Computed values

| compound | case | functional | remark | harm. freq. [cm-1] |
|---|---|---|---|---|
| Si(001)-(2×1):H surface (termination intact outside the sites involved) | gain peak (mostly the symmetric Si-H stretch of SiH3 bonded to Ge) in the infrared difference spectrum (after less before, reacting groups only, field normal to the surface, 20 cm-1 line width) of the step Si2H6(g) → SiH3* + SiH3* (at neighbouring atoms of two dimers in one row (bare Ge and bare Ge)), in-plane cell area of 2.4 nm² | r2SCAN+rVV10 | the product may have lower forms | 2200 |